Simulation summary

With SevenNet-0 (machine-learned potential), we obtain for Ti3MoCo2Si2Ge (space group Pm) (remark: doubtful: the cell and its end members may not have kept one structure) a mixing energy relative to Ti$_{3}$MoCo$_{2}$Si$_{3}$ and Ti$_{3}$MoCo$_{2}$Ge$_{3}$ in the Amm2 structure of -8.416 meV per atom.